Simulation summary

WRuZn (space group P4/nmm) was studied in DFT (r2SCAN) (remark: metallic, and in good metals electrons carry most of the heat), where its B/G equals 2.06, its longitudinal sound velocity v_L equals 5.27 km/s, its shear wave velocity equals 2.86 km/s, its Debye velocity equals 3.19 km/s, its Debye characteristic temperature equals 390 K and its minimum lattice contribution to the thermal conductivity equals 1.0 W/m-K.